HSE06 run on ScGa2AlS6 (C2/c) finished: calculated band gap = 2.31 eV
r2SCAN run on Al3Ca2GaZn4 (P-4m2, tetragonal) finished: electrons per atom (filled shells, Zn 3d) = 9.9, band centre from the Fermi level (filled shells, Zn 3d) = -7.57 eV, electrons per atom (filled shells, Ga 4s) = 1.4, band centre from the Fermi level (filled shells, Ga 4s) = -6.37 eV, electrons per atom (filled shells, Ga 4p) = 2.9, band centre from the Fermi level (filled shells, Ga 4p) = -2.98 eV